Calculated properties

| compound | space group | system | functional | remark | result |
|---|---|---|---|---|---|
| CaMg3Ta2N6 | P1 | using the CaMg3As2N6 cell parameters | DFT-r2SCAN | without LO-TO splitting | ω_max(Γ) 938 cm^-1 |
| ZrRuIrAl | F-43m | - | mTASK | doubtful | electron band mass 0.09 m_e |
| NbVC | P4/nmm | - | PET-MAD-S 1.6 (machine-learned potential) | - | lowest optical phonon frequency at Γ (imaginary shown as negative) 169.8 cm^-1 |
| Pt2Si | I4/mmm | +2.4% equibiaxial strain in (100), other strain components zero | PET-OMAD-S (machine-learned potential) | without LO-TO splitting | ω_max(Γ) 304 cm^-1 |